First-principles data

The (Hᵢ–B_C) defect complex in 4H-carborundum (#186) (quasi-cubic C site, spin moment 1 μB in charge state -1 and 0 μB in charge state -2) was studied in HSE06 hybrid DFT (remark: one charge is never the lowest (negative U); the pair isn't bound at some charges; from an extrapolated curve; such values missed their lab check), where its Franck–Condon relaxation energy in charge state -2 after a vertical transition from charge state -1 equals 1.71 eV.